Compound, Space group, Case, Theory, Remark, Result
Al2 Ga1 N2 P1, "P3m1, trigonal", "ε_[11-20] = -1.5%, uniaxial", PBEsol, doubtful, isotropically averaged Drude plasma energy 2.428 eV
Ba1 Cd2, "Fd-3m, cubic", -, PBEsol, -, isotropically averaged Drude plasma energy 4.044 eV; directionally averaged resistivity–mean free path product 12.75 10⁻¹⁶ Ω m²; isotropic Poisson ratio (VRH) 0.328; longitudinal sound velocity vl (polycrystalline) 2.745 km/s; transverse wave speed cT in a polycrystalline solid 1.389 km/s; Debye characteristic temperature from elastic data 151.2 K
Hf1 Ni1 Si4, "R-3m, rhombohedral", same cell size and shape as TiNiSi₄, r2SCAN, -, isotropically averaged Drude plasma energy 3.526 eV; directionally averaged resistivity–mean free path product 22.69 10⁻¹⁶ Ω m²; in-plane ρλ product 26.10 10⁻¹⁶ Ω m²
SnCuGe, F-43m, -, r2SCAN, -, isotropically averaged Drude plasma energy 8.855 eV; directionally averaged resistivity–mean free path product 7.964 10⁻¹⁶ Ω m²
Sc2ZrN2, R-3m, -, r2SCAN, doubtful, isotropically averaged Drude plasma energy 2.788 eV; intraband plasma energy for polarisation parallel to the c axis 1.911 eV
Cu2 Ni1 Zn3, "P4/mmm, tetragonal", -, PBEsol, doubtful, isotropically averaged Drude plasma energy 7.497 eV; intraband plasma energy for polarisation parallel to the basal plane 7.018 eV
Au1 Cu4 Hf1, "F-43m, cubic", -, PBEsol, -, isotropically averaged Drude plasma energy 4.405 eV; directionally averaged resistivity–mean free path product 10.70 10⁻¹⁶ Ω m²; isotropic Poisson ratio (VRH) 0.307; longitudinal sound velocity vl (polycrystalline) 4.666 km/s; transverse wave speed cT in a polycrystalline solid 2.462 km/s; Debye characteristic temperature from elastic data 344.7 K
Cd2 Zn1, "Fm-3m, cubic", -, r²SCAN+rVV10, -, isotropically averaged Drude plasma energy 8.888 eV; directionally averaged resistivity–mean free path product 8.804 10⁻¹⁶ Ω m²
Mg1 Rh4 Sc1, "F-43m, cubic", -, PBEsol, -, isotropically averaged Drude plasma energy 4.504 eV; directionally averaged resistivity–mean free path product 11.20 10⁻¹⁶ Ω m²; isotropic Poisson ratio (VRH) 0.305; longitudinal sound velocity vl (polycrystalline) 5.882 km/s; transverse wave speed cT in a polycrystalline solid 3.116 km/s; Debye characteristic temperature from elastic data 413.7 K
TaIrCu4, F-43m, -, r2SCAN, doubtful: two programs disagree under PBEsol, isotropically averaged Drude plasma energy 2.042 eV; directionally averaged resistivity–mean free path product 45.52 10⁻¹⁶ Ω m²
Ca1 Ge1 Zn1, "F-43m, cubic", -, PBEsol, doubtful, isotropically averaged Drude plasma energy 1.877 eV
Ru1 Ti2, "Cmcm, orthorhombic", -, r2SCAN, doubtful, isotropically averaged Drude plasma energy 3.974 eV
Y2Pt2Au, Immm, -, r2SCAN, -, isotropically averaged Drude plasma energy 3.805 eV; directionally averaged resistivity–mean free path product 20.99 10⁻¹⁶ Ω m²
Mg1 Sn2, "R32, rhombohedral", same cell size and shape as MgIn₂, PBEsol, -, isotropically averaged Drude plasma energy 7.931 eV; intraband plasma energy for polarisation parallel to the basal plane 8.492 eV; directionally averaged resistivity–mean free path product 8.805 10⁻¹⁶ Ω m²; in-plane ρλ product 8.179 10⁻¹⁶ Ω m²
C1 N1 V1 W1, "P3m1, trigonal", "ε_[11-20] = -0.8%, uniaxial", r2SCAN, doubtful: the differences between the cells may be largely numerical noise or rounding, isotropically averaged Drude plasma energy 1.945 eV; directionally averaged resistivity–mean free path product 41.76 10⁻¹⁶ Ω m²
Ga2 In1 Si1, "Pmmm, orthorhombic", -, r2SCAN, -, isotropically averaged Drude plasma energy 9.487 eV; directionally averaged resistivity–mean free path product 7.665 10⁻¹⁶ Ω m²
Au1 Pd3, "I4/mmm, tetragonal", -, PBEsol, -, isotropically averaged Drude plasma energy 5.270 eV; intraband plasma energy for polarisation parallel to the basal plane 5.493 eV; intraband plasma energy for polarisation parallel to the c axis 4.793 eV; directionally averaged resistivity–mean free path product 7.527 10⁻¹⁶ Ω m²; in-plane ρλ product 7.383 10⁻¹⁶ Ω m²; out-of-plane (c-axis) ρλ product 7.833 10⁻¹⁶ Ω m²
Hf3 Mg1 N1, "Pm-3m, cubic", -, N12, -, isotropically averaged Drude plasma energy 4.058 eV; directionally averaged resistivity–mean free path product 14.18 10⁻¹⁶ Ω m²; isotropic Poisson ratio (VRH) 0.264; longitudinal sound velocity vl (polycrystalline) 4.855 km/s; transverse wave speed cT in a polycrystalline solid 2.749 km/s; Debye characteristic temperature from elastic data 353.2 K
N2 Sc2 Ti1, "R-3m, rhombohedral", -, PBEsol, doubtful, isotropically averaged Drude plasma energy 2.403 eV; intraband plasma energy for polarisation parallel to the c axis 1.495 eV
YZr2Rh3, P4/mmm, -, PBEsol, -, isotropically averaged Drude plasma energy 5.291 eV; intraband plasma energy for polarisation parallel to the basal plane 5.322 eV; intraband plasma energy for polarisation parallel to the c axis 5.230 eV; directionally averaged resistivity–mean free path product 9.033 10⁻¹⁶ Ω m²; in-plane ρλ product 8.858 10⁻¹⁶ Ω m²; out-of-plane (c-axis) ρλ product 9.405 10⁻¹⁶ Ω m²
ordered Ti₀.₅Zr₀.₅Zn, "Fm-3m, cubic", -, SOGGA, -, isotropically averaged Drude plasma energy 1.564 eV; directionally averaged resistivity–mean free path product 68.35 10⁻¹⁶ Ω m²; isotropic Poisson ratio (VRH) 0.313; longitudinal sound velocity vl (polycrystalline) 5.343 km/s; transverse wave speed cT in a polycrystalline solid 2.788 km/s; Debye characteristic temperature from elastic data 366.1 K
Au5 Ti1, "P-62m, hexagonal", same cell size and shape as ScAu₅, PBEsol, -, isotropically averaged Drude plasma energy 4.215 eV; intraband plasma energy for polarisation parallel to the basal plane 3.950 eV; intraband plasma energy for polarisation parallel to the c axis 4.701 eV; directionally averaged resistivity–mean free path product 11.94 10⁻¹⁶ Ω m²; in-plane ρλ product 15.29 10⁻¹⁶ Ω m²; out-of-plane (c-axis) ρλ product 8.305 10⁻¹⁶ Ω m²
In1 N1 Sc2 Zn1, "P4/mmm, tetragonal", -, r2SCAN, doubtful, isotropically averaged Drude plasma energy 3.038 eV; intraband plasma energy for polarisation parallel to the c axis 2.908 eV; out-of-plane (c-axis) ρλ product 33.64 10⁻¹⁶ Ω m²
Ba1 Pt1 Sr1, "I4mm, tetragonal", -, PBEsol, doubtful: two programs disagree under PBEsol, isotropically averaged Drude plasma energy 2.530 eV; intraband plasma energy for polarisation parallel to the basal plane 2.532 eV; directionally averaged resistivity–mean free path product 29.84 10⁻¹⁶ Ω m²; in-plane ρλ product 28.30 10⁻¹⁶ Ω m²